DFT results

- amorphous In-Ga-Zn-O (In:Ga:Zn = 3:2:1), O atom (neighbours Ga at 1.81 Å (which has 4 O), Ga at 1.85 Å (4 O), Zn at 1.96 Å (4 O)), defect-free, melt-quenched sample 7, broadened by 1 eV, energy scale aligned to the experimental peak of ZnO: LAK with a full core hole on r²SCAN geometries (remark: not checked against measurements; a learned potential made the glass) O K-edge XANES peak height (absolute cross section, peak 1 of 2) 1.13 Mb, X-ray absorption cross-section σ at the 2nd of 2 O K-edge peaks 0.36 Mb
- amorphous In-Ga oxide (In:Ga = 1:2), O atom (neighbours Ga at 1.88 Å (which has 4 O), Ga at 1.88 Å (5 O), In at 2.20 Å (5 O); 2.26 Å from the defect) at an O vacancy (charge +2; the missing O was bonded to 2 In and 2 Ga; nearest metals In at 2.0 Å, Ga at 2.3 Å, Ga at 2.4 Å, In at 2.5 Å and In at 3.5 Å), 1 eV broadening, energy scale calibrated to ZnO's measured peak: LAK with a full core hole on r²SCAN geometries (remark: not checked against measurements; a learned potential made the glass) O K-edge XANES peak height (absolute cross section, peak 1 of 4) 1.04 Mb, X-ray absorption cross-section σ at the 2nd of 4 O K-edge peaks 0.97 Mb, oxygen K-edge X-ray absorption cross section at peak 3 of 4 0.68 Mb, oxygen K-edge X-ray absorption cross section at peak 4 of 4 0.55 Mb
- amorphous In-Ga-Zn-O (In:Ga:Zn = 1:4:1), O atom (of a hydroxyl; neighbours Zn at 2.01 Å (which has 4 O), In at 2.27 Å (5 O), In at 2.62 Å (7 O); H at 0.970 Å; 0.97 Å from the defect) at interstitial H (charge +1; as a hydroxyl; nearest metals Zn at 2.4 Å, In at 2.7 Å, In at 2.8 Å, Zn at 2.9 Å and Ga at 3.2 Å), broadening = 1 eV, energy calibrated to expt. ZnO peak: r²SCAN with a full core hole (remark: not checked against measurements; a learned potential made the glass) O K-edge XANES peak height (absolute cross section, peak 1 of 2) 1.69 Mb, X-ray absorption cross-section σ at the 2nd of 2 O K-edge peaks 0.70 Mb
- amorphous In-Ga-Zn-O (In:Ga:Zn = 2:3:1), O atom (neighbours Ga at 1.87 Å (which has 4 O), In at 2.25 Å (5 O), In at 2.25 Å (5 O), In at 2.41 Å (6 O)), defect-free, melt-quenched sample 5, broadened by 1 eV, energy scale aligned to the experimental peak of ZnO: r²SCAN with half a core hole (remark: not checked against measurements; a learned potential made the glass) O K-edge XANES peak height (absolute cross section, peak 1 of 3) 0.89 Mb, X-ray absorption cross-section σ at the 2nd of 3 O K-edge peaks 1.19 Mb, oxygen K-edge X-ray absorption cross section at peak 3 of 3 0.47 Mb
- amorphous In-Ga-Zn oxide (In:Ga:Zn = 10:1:1), O atom (of a hydroxyl; neighbours In at 2.15 Å (which has 5 O), In at 2.16 Å (5 O), In at 2.33 Å (6 O); H at 0.968 Å; 0.97 Å from the defect) at interstitial H (charge +1; as a hydroxyl; nearest metals In at 2.7 Å, In at 2.7 Å, In at 2.9 Å, Zn at 3.1 Å and In at 3.1 Å), 1 eV broadening, energy scale calibrated to ZnO's measured peak: LAK with a full core hole on r²SCAN geometries (remark: not checked against measurements; a learned potential made the glass) O K-edge XANES peak height (absolute cross section, peak 1 of 3) 1.65 Mb, X-ray absorption cross-section σ at the 2nd of 3 O K-edge peaks 0.70 Mb, oxygen K-edge X-ray absorption cross section at peak 3 of 3 0.71 Mb
- amorphous ternary oxide containing indium and zinc in a mole ratio of 5 to 1, O atom (neighbours Zn at 2.03 Å (which has 4 O), In at 2.15 Å (6 O), In at 2.15 Å (6 O), In at 2.39 Å (6 O)), defect-free, melt-quenched sample 4, broadened by 1 eV, energy scale aligned to the experimental peak of ZnO: r²SCAN with half a core hole (remark: not checked against measurements; a learned potential made the glass) O K-edge XANES peak height (absolute cross section, peak 1 of 3) 0.94 Mb, X-ray absorption cross-section σ at the 2nd of 3 O K-edge peaks 1.05 Mb, oxygen K-edge X-ray absorption cross section at peak 3 of 3 0.94 Mb
- amorphous ternary oxide containing gallium and zinc in a mole ratio of 2 to 1, O atom (neighbours Ga at 1.82 Å (which has 4 O), Ga at 1.89 Å (5 O), Zn at 2.09 Å (4 O)), defect-free, melt-quenched sample 3, broadened by 1 eV, energy scale aligned to the experimental peak of ZnO: r²SCAN with a full core hole (remark: not checked against measurements; a learned potential made the glass) O K-edge XANES peak height (absolute cross section, peak 1 of 3) 1.11 Mb, X-ray absorption cross-section σ at the 2nd of 3 O K-edge peaks 0.72 Mb, oxygen K-edge X-ray absorption cross section at peak 3 of 3 0.52 Mb
- InGaZnO$_{4}$ (amorphous, low density, 4.75 g/cm³), O atom (neighbours Zn at 1.89 Å (which has 4 O), In at 2.07 Å (5 O), In at 2.23 Å (5 O)), defect-free, melt-quenched sample 6, broadened by 1 eV, energy scale aligned to the experimental peak of ZnO: LAK with a full core hole on r²SCAN geometries (remark: not checked against measurements; a learned potential made the glass) O K-edge XANES peak height (absolute cross section, peak 1 of 4) 0.85 Mb, X-ray absorption cross-section σ at the 2nd of 4 O K-edge peaks 0.83 Mb, oxygen K-edge X-ray absorption cross section at peak 3 of 4 0.64 Mb, oxygen K-edge X-ray absorption cross section at peak 4 of 4 0.35 Mb
- amorphous ternary oxide containing indium and zinc in a mole ratio of 1 to 5, O atom (neighbours Zn at 1.98 Å (which has 4 O), Zn at 2.00 Å (4 O), In at 2.08 Å (5 O), In at 2.29 Å (6 O)), defect-free, melt-quenched sample 5, broadened by 1 eV, energy scale aligned to the experimental peak of ZnO: LAK with a full core hole on r²SCAN geometries (remark: not checked against measurements; a learned potential made the glass) O K-edge XANES peak height (absolute cross section, peak 1 of 2) 0.80 Mb, X-ray absorption cross-section σ at the 2nd of 2 O K-edge peaks 1.04 Mb
- amorphous In-Ga-Zn oxide (In:Ga:Zn = 5:1:3), O atom (neighbours Zn at 1.95 Å (which has 4 O), In at 2.10 Å (5 O), In at 2.20 Å (5 O), In at 2.37 Å (6 O); 1.8 Å from the defect) at an O vacancy (charge +2; the missing O was bonded to 2 In and 2 Zn; nearest metals Zn at 1.8 Å, Zn at 2.0 Å, In at 2.4 Å, In at 2.4 Å and Ga at 3.1 Å), 1 eV broadening, energy scale calibrated to ZnO's measured peak: r²SCAN with a full core hole (remark: not checked against measurements; a learned potential made the glass; includes a lasting rearrangement of the glass) O K-edge XANES peak height (absolute cross section, peak 1 of 3) 0.97 Mb, X-ray absorption cross-section σ at the 2nd of 3 O K-edge peaks 0.89 Mb, oxygen K-edge X-ray absorption cross section at peak 3 of 3 0.43 Mb
- amorphous ternary oxide containing gallium and zinc in a mole ratio of 1 to 2, O atom (neighbours Ga at 1.80 Å (which has 4 O), Ga at 1.84 Å (5 O), Zn at 2.01 Å (4 O)), defect-free, melt-quenched sample 4, broadened by 1 eV, energy scale aligned to the experimental peak of ZnO: r²SCAN with a full core hole (remark: not checked against measurements; a learned potential made the glass) O K-edge XANES peak height (absolute cross section, peak 1 of 4) 1.09 Mb, X-ray absorption cross-section σ at the 2nd of 4 O K-edge peaks 0.88 Mb, oxygen K-edge X-ray absorption cross section at peak 3 of 4 0.51 Mb, oxygen K-edge X-ray absorption cross section at peak 4 of 4 0.53 Mb
- amorphous Ga-Zn oxide (Ga:Zn = 5:1), O atom (neighbours Ga at 1.80 Å (which has 4 O), Ga at 1.81 Å (4 O); 3.35 Å from the defect) at an O vacancy (charge 0; the missing O was bonded to 3 Ga; nearest metals Ga at 1.5 Å, Ga at 1.7 Å, Ga at 2.4 Å, Ga at 3.1 Å and Ga at 3.4 Å), 1 eV broadening, energy scale calibrated to ZnO's measured peak: r²SCAN with half a core hole (remark: not checked against measurements; a learned potential made the glass) O K-edge XANES peak height (absolute cross section, peak 1 of 2) 1.07 Mb, X-ray absorption cross-section σ at the 2nd of 2 O K-edge peaks 1.12 Mb
- amorphous In-Ga-Zn-O (In:Ga:Zn = 1:3:2), O atom (neighbours Ga at 1.87 Å (which has 4 O), Zn at 1.88 Å (3 O), In at 2.07 Å (5 O); 3.83 Å from the defect) at an O vacancy (charge 0; the missing O was bonded to 2 In, 1 Ga and 1 Zn; nearest metals In at 1.8 Å, Zn at 1.9 Å, In at 2.3 Å, Zn at 3.2 Å and Ga at 3.2 Å), broadening = 1 eV, energy calibrated to expt. ZnO peak: LAK with a full core hole on r²SCAN geometries (remark: not checked against measurements; a learned potential made the glass; includes a lasting rearrangement of the glass) O K-edge XANES peak height (absolute cross section, peak 1 of 3) 0.99 Mb, X-ray absorption cross-section σ at the 2nd of 3 O K-edge peaks 0.70 Mb, oxygen K-edge X-ray absorption cross section at peak 3 of 3 0.46 Mb
- amorphous ternary oxide containing indium and gallium in a mole ratio of 1 to 5, O atom (neighbours Ga at 1.82 Å (which has 4 O), In at 2.12 Å (6 O), In at 2.20 Å (6 O)), defect-free, melt-quenched sample 7, broadened by 1 eV, energy scale aligned to the experimental peak of ZnO: r²SCAN with half a core hole (remark: not checked against measurements; a learned potential made the glass) O K-edge XANES peak height (absolute cross section, peak 1 of 4) 0.95 Mb, X-ray absorption cross-section σ at the 2nd of 4 O K-edge peaks 1.03 Mb, oxygen K-edge X-ray absorption cross section at peak 3 of 4 0.96 Mb, oxygen K-edge X-ray absorption cross section at peak 4 of 4 0.48 Mb
- amorphous In-Ga-Zn-O (In:Ga:Zn = 1:3:6), O atom (neighbours Ga at 1.96 Å (which has 4 O), Ga at 1.98 Å (4 O), Zn at 1.98 Å (4 O), Zn at 2.24 Å (4 O); 2.81 Å from the defect) at an O vacancy (charge +2; the missing O was bonded to 2 Ga and 2 Zn; nearest metals Zn at 2.1 Å, Ga at 2.5 Å, Zn at 2.5 Å, Ga at 3.3 Å and Ga at 3.3 Å), broadening = 1 eV, energy calibrated to expt. ZnO peak: LAK with a full core hole on r²SCAN geometries (remark: not checked against measurements; a learned potential made the glass; includes a lasting rearrangement of the glass) O K-edge XANES peak height (absolute cross section, peak 1 of 3) 1.12 Mb, X-ray absorption cross-section σ at the 2nd of 3 O K-edge peaks 1.00 Mb, oxygen K-edge X-ray absorption cross section at peak 3 of 3 0.46 Mb
- amorphous In-Ga-Zn-O (In:Ga:Zn = 1:2:1), O atom (neighbours Ga at 1.84 Å (which has 4 O), Ga at 1.88 Å (5 O), In at 2.18 Å (5 O)), defect-free, melt-quenched sample 5, broadened by 1 eV, energy scale aligned to the experimental peak of ZnO: r²SCAN with a full core hole (remark: not checked against measurements; a learned potential made the glass) O K-edge XANES peak height (absolute cross section, peak 1 of 4) 0.89 Mb, X-ray absorption cross-section σ at the 2nd of 4 O K-edge peaks 0.95 Mb, oxygen K-edge X-ray absorption cross section at peak 3 of 4 0.64 Mb, oxygen K-edge X-ray absorption cross section at peak 4 of 4 0.42 Mb